GW (G0W0@PBEsol) predicts that zinc monoxide (ZnO) (P4$_{2}$/mnm, tetragonal) (+2.4% axial strain in the [001] direction) has a calculated minimum vertical band gap of 2.238 eV. In the lab, unstrained ZnO (wurtzite, P63mc) shows a band gap of 3.2 eV.